Computed values

## Pt2Si3 (space group P63/mmc), +2.4% biaxial strain in the (0001) plane
PBE results
lattice strain perpendicular to the (0001) planes: -1.245 %

## 2H-SiC, (0001) in-plane biaxial strain of -0.5%
PBE results
lattice strain perpendicular to the (0001) planes: 0.092 %

## ZrTiN2 (space group R-3m), -1% biaxial strain in the (0001) plane
LDA results
lattice strain perpendicular to the (0001) planes: 0.870 %

## B6 Pt1 Rh5 (space group #155), (0001) in-plane biaxial strain of +1%
PBEsol results
lattice strain perpendicular to the (0001) planes: -1.529 %

## Se10 Sn1 Ta4 (space group #160), (0001) in-plane biaxial strain of +1.2%
PBE+D3(BJ) results
lattice strain perpendicular to the (0001) planes: -0.724 %

## Cu1 Ir1 (space group #187), (0001) in-plane biaxial strain of +0.75%
PBEsol results
lattice strain perpendicular to the (0001) planes: -0.588 %

## Al2 Ga1 In2 N5 (space group #160), (0001) in-plane biaxial strain of -1.2%
PBEsol results
lattice strain perpendicular to the (0001) planes: 0.600 %

## ordered Hg$_{0.5}$Zn$_{0.5}$S (space group #156), (0001) in-plane biaxial strain of -3%
LDA results
lattice strain perpendicular to the (0001) planes: 2.397 %

## ordered Ga$_{0.6}$Al$_{0.4}$Sb (space group #160), (0001) in-plane biaxial strain of +3%
PBE results
lattice strain perpendicular to the (0001) planes: -1.325 %

## Y2SSe2 (space group P-6m2), +1% biaxial strain in the (0001) plane
PBEsol results
lattice strain perpendicular to the (0001) planes: -0.169 %

## S4 V1 W1 (space group #164), (0001) in-plane biaxial strain of -1%
PBE+D3(BJ) results
lattice strain perpendicular to the (0001) planes: 0.382 %

## Au1 Cu1 Sn2 (space group #164), (0001) in-plane biaxial strain of +1%
PBEsol results
lattice strain perpendicular to the (0001) planes: -0.634 %

## trigonal Te, (0001) in-plane biaxial strain of +2%
PBE results
lattice strain perpendicular to the (0001) planes: -1.203 %

## Al1 As3 Ga2 In3 P3 (space group #157), (0001) in-plane biaxial strain of +0.5%
PBE results
lattice strain perpendicular to the (0001) planes: -0.225 %

## As2 Cd1 Si1 (space group #160), (0001) in-plane biaxial strain of +2.4%
PBEsol results
lattice strain perpendicular to the (0001) planes: -1.678 %

## ordered Mg$_{0.25}$Zn$_{0.75}$S (space group #156), (0001) in-plane biaxial strain of +0.75%
PBEsol results
lattice strain perpendicular to the (0001) planes: -0.501 %

## hexagonal WSi$_2$ (space group #180), (0001) in-plane biaxial strain of +1.6%
PBE results
lattice strain perpendicular to the (0001) planes: -1.074 %

## TaMo (space group R-3m), +3% biaxial strain in the (0001) plane
r2SCAN results
lattice strain perpendicular to the (0001) planes: -2.504 %

## ordered GaTe$_{0.5}$Se$_{0.5}$ (space group #186), (0001) in-plane biaxial strain of -1.5%
PBE+D3(BJ) results
lattice strain perpendicular to the (0001) planes: 0.798 %

## Mo$_6$PbS$_8$ Chevrel phase, (0001) in-plane biaxial strain of +1.5%
PBEsol results
lattice strain perpendicular to the (0001) planes: -0.689 %

## hexagonal MoP, (0001) in-plane biaxial strain of -0.5%
PBEsol results
lattice strain perpendicular to the (0001) planes: 0.315 %

## Fe1 Te2 Zr6 (space group #189), (0001) in-plane biaxial strain of -3%
PBE results
lattice strain perpendicular to the (0001) planes: 3.204 %

## LuRu3B2 (space group P6/mmm), +1.5% biaxial strain in the (0001) plane
r2SCAN results
lattice strain perpendicular to the (0001) planes: -0.961 %

## Cd1 Mn1 O2 (space group #166), (0001) in-plane biaxial strain of -1.2%
PBE results
lattice strain perpendicular to the (0001) planes: 1.242 %